cubic MnFeCoNi (No. 216) by r²SCAN (remark: the crystal is unstable) -> energy liberated on incorporation of F2 8.57 eV per molecule
hexagonal Hf9Re4Si (No. 194) by r²SCAN -> energy liberated on incorporation of F2 10.10 eV per molecule, first-step gravimetric F2 capacity 16.0 %
hexagonal ZrMoGe (No. 189) by r²SCAN -> energy liberated on incorporation of F2 9.29 eV per molecule, first-step gravimetric F2 capacity 29.3 %
Hf9Re4Be (P63/mmc) by r²SCAN -> energy liberated on incorporation of F2 10.09 eV per molecule, first-step gravimetric F2 capacity 20.9 %
hexagonal Zr5GaSb3 (No. 193) by r²SCAN -> energy liberated on incorporation of F2 9.46 eV per molecule, first-step gravimetric F2 capacity 25.6 %
hexagonal Hf9Mo4B (No. 194) by r²SCAN -> energy liberated on incorporation of F2 10.17 eV per molecule, first-step gravimetric F2 capacity 24.7 %
Zr5GaSn3 (P63/mcm) by r²SCAN -> energy liberated on incorporation of F2 9.51 eV per molecule, first-step gravimetric F2 capacity 25.0 %
hexagonal Zr5GeSb3 (No. 193), species: F2, start: crystal by GGA-PBE -> energy liberated on incorporation of F2 8.62 eV per molecule, first-step gravimetric F2 capacity 19.8 %